Computed values

Formula & Space group & Case & Functional & Result \\
\hline
AcNi2As2 & P4/nmm & (111) surface, no spin & r2SCAN & surface energy γ 0.94 J m⁻² \\
Ca3GeSe2S2 & Cm & - & G0W0 with spin-orbit coupling & calculated E_gap 1.70 eV \\
InAlS3 & P31c & - & r²SCAN+rVV10 & magnetic moment per atom 0.00 μB/atom \\
KNaAl2Te2S2 & P4212 & - & r²SCAN+rVV10 & incompressibility 27 GPa \\